Calculated properties

Cl/Mo(100) at a coverage of 2.5 atoms/nm², recoil ejection of MoCl from the surface, MoCl kicked as a unit along the outward surface normal, shared ligands included, bound by 9 Mo-Mo and 1 Cl-Mo bonds, Mo 2.12 Å below the topmost atom, 0.79 nm² supercell, T = 0 K, one 8.093 eV recoil trajectory by r²SCAN molecular dynamics => kinetic energy of MoCl along the surface normal at t = 15.98 fs 6.75 eV, kinetic energy of MoCl along the surface normal at t = 33.83 fs 4.95 eV, kinetic energy of MoCl along the surface normal at t = 54.13 fs 3.63 eV, kinetic energy of MoCl along the surface normal at t = 77.26 fs 2.64 eV, kinetic energy of MoCl along the surface normal at t = 102.59 fs 1.92 eV, kinetic energy of MoCl along the surface normal at t = 137.41 fs 1.26 eV